When cesium silver copper fluoride (Cs₄Ag₃CuF₁₂) [Im3̄m] is calculated with r2SCAN+U, the mean Bader atomic volume of cesium is 30.3 Å^3, the mean Bader atomic volume of silver is 15.5 Å^3, the mean Bader atomic volume of copper is 7.3 Å^3 and the mean Bader atomic volume of fluorine is 13.5 Å^3. We ran DFT (r2SCAN) on LaRh₂Al₃ intermetallic [Cmcm] and found that its mean Bader atomic volume of lanthanum is 23.4 Å^3, its mean Bader atomic volume of rhodium is 28.2 Å^3 and its mean Bader atomic volume of aluminum is 10.3 Å^3. We ran r2SCAN+rVV10 on NpBr3·6H2O [P2/c] and found that its mean Bader atomic volume of neptunium is 19.0 Å^3, its mean Bader atomic volume of oxygen is 17.7 Å^3, its mean Bader atomic volume of hydrogen is 2.2 Å^3 and its mean Bader atomic volume of bromine is 40.3 Å^3. We ran r2SCAN+U+rVV10 on rubidium copper molybdenum bromide (RbCu₂MoBr₈) [P1̄] and found that its mean Bader atomic volume of rubidium is 30.3 Å^3, its mean Bader atomic volume of copper is 12.6 Å^3, its mean Bader atomic volume of molybdenum is 15.2 Å^3 and its mean Bader atomic volume of bromine is 35.0 Å^3. When YPd2 [Cmcm] is calculated with DFT (r2SCAN), the mean Bader atomic volume of yttrium is 14.2 Å^3 and the mean Bader atomic volume of palladium is 21.1 Å^3. We ran r2SCAN+rVV10 on Rb6US6 [R-3] and found that its mean Bader atomic volume of rubidium is 26.5 Å^3, its mean Bader atomic volume of uranium is 17.8 Å^3 and its mean Bader atomic volume of sulfur is 34.7 Å^3. We ran DFT (r2SCAN) on SrPd₄Pt₂ intermetallic [I4/mmm] and found that its mean Bader atomic volume of strontium is 16.0 Å^3, its mean Bader atomic volume of palladium is 17.3 Å^3 and its mean Bader atomic volume of platinum is 18.5 Å^3. When SrCaLa₂In₄ intermetallic [R3̄m] is calculated with DFT (r2SCAN), the mean Bader atomic volume of strontium is 20.5 Å^3, the mean Bader atomic volume of calcium is 15.8 Å^3, the mean Bader atomic volume of lanthanum is 27.1 Å^3 and the mean Bader atomic volume of indium is 39.3 Å^3. We ran DFT (r2SCAN) on CrRh₅Pd₂ intermetallic [I4/mmm] and found that its mean Bader atomic volume of chromium is 9.4 Å^3, its mean Bader atomic volume of rhodium is 14.6 Å^3 and its mean Bader atomic volume of palladium is 14.5 Å^3. We ran DFT (r2SCAN) on hafnium vanadium gallium carbide (Hf₂V₄Ga₃C₃) [C2/c] and found that its mean Bader atomic volume of hafnium is 13.7 Å^3, its mean Bader atomic volume of vanadium is 9.5 Å^3, its mean Bader atomic volume of gallium is 18.2 Å^3 and its mean Bader atomic volume of carbon is 11.3 Å^3. When TaI4 [P-1] is calculated with r2SCAN+rVV10, the mean Bader atomic volume of tantalum is 15.0 Å^3 and the mean Bader atomic volume of iodine is 44.1 Å^3. When M-Nb2O5 [I4/mmm] is calculated with DFT (r2SCAN), the mean Bader atomic volume of niobium is 9.6 Å^3 and the mean Bader atomic volume of oxygen is 15.5 Å^3. When Sn₅SbSe₇ [Cmcm] is calculated with r2SCAN+rVV10, the mean Bader atomic volume of tin is 22.4 Å^3, the mean Bader atomic volume of antimony is 24.9 Å^3 and the mean Bader atomic volume of selenium is 29.9 Å^3. We ran r2SCAN+U+rVV10 on thallium scandium vanadium chloride (TlScVCl₆) [P3̄1c] and found that its mean Bader atomic volume of thallium is 32.9 Å^3, its mean Bader atomic volume of scandium is 9.6 Å^3, its mean Bader atomic volume of vanadium is 11.3 Å^3 and its mean Bader atomic volume of chlorine is 31.2 Å^3. When C₂H₆O₆S₂Zn [Cc] is calculated with r2SCAN+rVV10, the mean Bader atomic volume of zinc is 9.0 Å^3, the mean Bader atomic volume of hydrogen is 4.6 Å^3, the mean Bader atomic volume of carbon is 8.0 Å^3, the mean Bader atomic volume of oxygen is 15.0 Å^3 and the mean Bader atomic volume of sulfur is 14.4 Å^3. When actinium magnesium antimonide (AcMg₃Sb₃) [R3̄] is calculated with r2SCAN+rVV10, the mean Bader atomic volume of actinium is 28.1 Å^3, the mean Bader atomic volume of magnesium is 7.8 Å^3 and the mean Bader atomic volume of antimony is 57.4 Å^3.